Calculated properties

At the r2SCAN-D4/SMD//B3LYP-D4 with no outer waters and a literature proton hydration energy level, the aqueous half-reaction [Ce(HO2)2(H2O)5]²⁺ + e⁻ ⇌ [Ce(HO2)2(H2O)5]⁺ (ligand, in any protonation state: peroxide) (remark: the same calculation in ωB97M-V/SMD missed its lab check; the method's mean absolute error on like measurements is 0.26 V; Ce's f orbital was held fixed, which can move it by several kJ/mol) shows an E⁰ vs. standard hydrogen electrode of 0.06 V.

According to r2SCAN+rVV10 on rescaled rev-vdW-DF2 geometries, a single I_Si defect in the first atomic layer of Co/Si-terminated CoSi₂(110) (structural relaxation displaces iodine from the site) (remark: the same calculation in rev-vdW-DF2 missed its lab check on pure metals) has a substitution energy of I for Si (I referenced to gas-phase HI minus ½ H₂, Si to solid Si) of -0.46 eV and an energy of segregation from the corresponding site 3.8 Å deep to this site (negative if favorable) of -4.28 eV.